[r2SCAN+rVV10] C17H9ClO3 (P-1): formation energy = -0.14 eV atom⁻¹
[r2SCAN meta-GGA] Zn2AgLa2 (P4/mbm): small-sphere absorption in water over the 400–700 nm range = 24 μm²/μm³, small-sphere absorption in water over the 700–1350 nm range = 3.8 μm²/μm³
[r2SCAN meta-GGA] NiP4 (P2_1/c): elastic constant C44 = 73.0 GPa, elastic constant C55 = 74.6 GPa, elastic constant C66 = 49.9 GPa, elastic constant C15 = -14.3 GPa, elastic constant C25 = 1.7 GPa, elastic constant C35 = -23.2 GPa
[r2SCAN meta-GGA] InNiLa2 (P4/mmm): atomic volume = 26.3 Å3/atom
[r2SCAN meta-GGA] InZn2Hf3 (P4/mmm): atomic volume = 18.9 Å3/atom
[r2SCAN meta-GGA] In2Rh2Mg (Imma): V_zz(Mg) = -1.41 ×10²¹ V/m², Mg-site field-gradient asymmetry parameter = 0.90, unsigned quadrupole coupling constant (QCC) of Mg = 6.80 MHz, highest-frequency Mg NQR line = 1.83 MHz, V_zz(Rh) = -5.79 ×10²¹ V/m², Rh-site field-gradient asymmetry parameter = 0.07
[r2SCAN meta-GGA] ZnPd6Y (P4/mmm): average Bader volume of Y = 13.0 Å^3, average Bader volume of Pd = 17.1 Å^3, average Bader volume of Zn = 11.5 Å^3
[r2SCAN meta-GGA] Mg2GaPN4 (Pmn21): unsigned quadrupole coupling constant (QCC) of Ga = 13.6 MHz, highest-frequency Ga NQR line = 7.85 MHz, V_zz(P) = -0.87 ×10²¹ V/m², P-site field-gradient asymmetry parameter = 0.31